Task: estimate the DFT-r2SCAN result for K5PaO5 (C2/m, #12).
Answer: formation energy -2.28 eV/atom

Task: estimate the r²SCAN+rVV10 result for NaAgSn2I6 (R3, #146).
Answer: formation energy -0.63 eV/atom

Task: estimate the DFT-r2SCAN result for FeRuRh2 (P4/mmm, #123).
Answer: formation energy -0.03 eV/atom

Q: What does r²SCAN+rVV10 give for Fr2Li2P2S6 (C2/m, #12)?
A: The formation energy is -1.04 eV/atom.